| compound | space group | system | theory | result |
|---|---|---|---|---|
| pre-reaction complex of the gas-phase protolysis TaBr₂F₃ + HF → TaBrF₄ + HBr | - | singlet spin state | ωB97X-D3(BJ) | H-Br distance (bond that the reaction forms) 2.45 Å; H-Br Mayer bond order (bond that the reaction forms) 0.06 |
| GeTe | R3m | polar rhombohedral structure, in compression along [0001], other stresses relaxed | r²SCAN | distance between the Ge-Te neighbours that the load stretches most (at 0% compressive strain) 2.817 Å; distance between the Ge-Te neighbours that the load stretches most (at 0.8% compressive strain) 2.820 Å; distance between the Ge-Te neighbours that the load stretches most (at 2% compressive strain) 2.823 Å; distance between the Ge-Te neighbours that the load stretches most (at 4% compressive strain) 2.830 Å; distance between the Ge-Te neighbours that the load stretches most (at 6% compressive strain) 2.839 Å |